HSE06+D3(BJ) predicts that Pt$_{5}$S$_{3}$Se$_{6}$Te (P3m1) (remark: doubtful: it includes the strain energy of another functional's geometry) has a heat of formation of -0.44 eV/atom.
GGA-PBEsol predicts that MgLi2SiS2Se2 (Pm) (Pm order with 50% unlike pairs) has a heat of formation of -1.05 eV/atom.
TPSS predicts that B$_{2}$Pd$_{3}$Yb (P6/mmm) has a heat of formation of -0.44 eV/atom.
GGA-PBEsol gives Pb2FeBiO6 (Fm-3m) (remark: doubtful) a heat of formation of -1.10 eV/atom.
SevenNet-l3i5 (machine-learned potential) predicts that IrOSr$_{6}$ (P$\bar{3}$1m) has a heat of formation of -0.67 eV/atom.
r²SCAN predicts that Nb2Fe3Sn2 (R3m) has a heat of formation of 0.03 eV/atom.
GGA-PBEsol predicts that MgMn3SSe3 (P3m1) has a heat of formation of -0.48 eV/atom.
r²SCAN gives Ga8N2AsP3Sb2 (C2) a heat of formation of -0.33 eV/atom.
SCAN predicts that CaFe$_{4}$Sb$_{12}$ (Im$\bar{3}$) (ferromagnetic) (remark: doubtful: it includes the strain energy of another functional's geometry) has a heat of formation of -0.14 eV/atom.
HSE gives Mg$_{2}$S$_{3}$TeZn$_{2}$ (R3m) a heat of formation of -1.03 eV/atom.
GGA-PBEsol predicts that Ag$_{2}$Co$_{2}$Ru (I4mm) has a heat of formation of 0.30 eV/atom.
LDA gives AlCa$_{2}$GaN$_{2}$ (P4mm) a heat of formation of -0.98 eV/atom.
GGA-PBEsol predicts that Ba$_{3}$OSi (Pm$\bar{3}$m) has a heat of formation of -1.27 eV/atom.
LDA predicts that BaGe$_{5}$ (P6/mmm) (remark: doubtful: it includes the strain energy of another functional's geometry) has a heat of formation of -0.22 eV/atom.
r2SCAN+rVV10 predicts that O$_{3}$Sb$_{2}$ (Cmcm) (remark: doubtful: it includes the strain energy of another functional's geometry) has a heat of formation of -1.20 eV/atom. When O3Sb2 (II, octahedral, Fd-3m) is measured, the formation enthalpy is -166.6 kcal/mol (298 K).
r²SCAN predicts that Cr$_{5}$Si (P$\bar{3}$m1) (remark: doubtful: a missing or small moment may come from starting with too little spin, or none) has a heat of formation of 0.08 eV/atom.